{"formula": "P42/mnm CrO2(100) on Fm-3m MgO(100)", "xc": "r²SCAN+rVV10", "minimum interfacial distance [Å]": 1.99, "interface dipole Δ [eV]": 1.51}